Simulation summary

formula & symmetry & theory & shear modulus [GPa] & Young's modulus [GPa] \\
\hline
TiW$_{4}$C$_{5}$ & P$\bar{6}$m2, #187 & DFT (r2SCAN) & 272 & 658 \\